## RbCr2PaO8 [C2/m]
r²SCAN results
magnetic moment per atom: 0.17 Bohr magnetons per atom

## BaMgZn2F8 [P-1]
r²SCAN results
elastic tensor component C44: 25.0 GPa
elastic tensor component C55: 29.1 GPa
elastic tensor component C66: 40.0 GPa
elastic tensor component C14: 4.4 GPa
elastic tensor component C15: -16.0 GPa
elastic tensor component C16: 7.8 GPa

## Sr3NiRh2O9 [P-3m1]
r2SCAN+U results
average Sr Bader charge: 1.65 e
average Ni Bader charge: 1.43 e
average Rh Bader charge: 1.83 e
average O Bader charge: -1.11 e

## Ta3NbV8 [P3m1]
r²SCAN results
shear elastic modulus: 54.6 GPa
tensile modulus: 151 GPa
Poisson ratio: 0.38
calculated density: 9.66 g cm⁻³
bulk modulus under hydrostatic loading: 207 GPa
A^U: 0.09

## BaCaPCl [R3m]
r2SCAN+rVV10 results
EFG V_zz (Ba): 0.90 ×10²¹ V/m²
barium electric field gradient (EFG) asymmetry parameter: 0.00
modulus of the barium nuclear quadrupole coupling e²Qq/h: 5.14 MHz
highest zero-field quadrupole resonance frequency of the Ba nuclei: 2.57 MHz
EFG V_zz (Ca): 2.62 ×10²¹ V/m²
calcium electric field gradient (EFG) asymmetry parameter: 0.00

## LaNi2Al [P63/mmc]
r²SCAN results
average volume of lanthanum atoms by Bader partitioning: 23.1 Å^3
average volume of nickel atoms by Bader partitioning: 19.9 Å^3
average volume of aluminum atoms by Bader partitioning: 10.9 Å^3

## RbNa2LiF4 [Cmcm]
r²SCAN results
density of states effective mass for electrons: 0.57 m_0
effective DOS N_c (T = 300 K): 1.1e+19 cm⁻³
energy separation between the two lowest conduction bands: 1.09 eV
effective mass (holes): 14 m_0
hole DOS effective mass: 21 m_0
valence-band effective DOS at room temperature: 2.4e+21 cm⁻³

## Sr2PdAu2 [C2/m]
r²SCAN results
unscreened Drude ħω_p: 3.40 eV
lowest principal unscreened plasma frequency: 2.94 eV
lowest plasmon frequency: 7.52 eV
−ε′/ε″ (633 nm): 0.03
α_s (opaque sample): 49 %
luminous transmittance T_lum for a 10 nm thin film: 41 %

## Y2PtGa10 [I4/mmm]
r²SCAN results
perceptual lightness L*: 83
a* coordinate in CIELAB color space: -1
b* value: 1
C*: 1

## Ba3GaSb [C2/m]
r2SCAN+rVV10 results
average volume of barium atoms by Bader partitioning: 36.5 Å^3
average volume of gallium atoms by Bader partitioning: 39.3 Å^3
average volume of antimony atoms by Bader partitioning: 55.4 Å^3

## Ba3O2(AsO4) [Cmc21]
r²SCAN results
density of states effective mass for electrons: 2.8 m_0
effective DOS N_c (T = 300 K): 1.2e+20 cm⁻³
energy distance to the next-lowest conduction band with the same spin orientation: 0.06 eV
E_CBM(opposite spin) − E_CBM: 3.11 eV
effective mass (holes): 4.8 m_0
hole DOS effective mass: 5.7 m_0

## Ti2NiIr2AuAl2 [P-4m2]
r²SCAN results
modulus of the nickel nuclear quadrupole coupling e²Qq/h: 16.1 MHz
highest zero-field quadrupole resonance frequency of the Ni nuclei: 8.03 MHz
EFG V_zz (Al): 1.05 ×10²¹ V/m²
aluminum electric field gradient (EFG) asymmetry parameter: 1
modulus of the aluminum nuclear quadrupole coupling e²Qq/h: 3.74 MHz
highest zero-field quadrupole resonance frequency of the Al nuclei: 0.990 MHz

## Cr2AlC [R-3m]
r²SCAN results
ρλ figure of merit along the worst transport axis: 93.5 ×10⁻¹⁶ Ω m²

## Rb2PaI4Br2 [C2/m]
r2SCAN+rVV10 results
m_e* at 15° from the ab-plane normal: 21 m_0
electron effective mass along b: 45 m_0

## La2Pd4AlSi3 [P-4m2]
r²SCAN results
average volume of lanthanum atoms by Bader partitioning: 20.9 Å^3
average volume of palladium atoms by Bader partitioning: 21.8 Å^3
average volume of aluminum atoms by Bader partitioning: 8.8 Å^3
average volume of silicon atoms by Bader partitioning: 16.2 Å^3

## KBaCrO4 [Pnma]
r2SCAN+U results
average volume per atom: 16.7 Å³/atom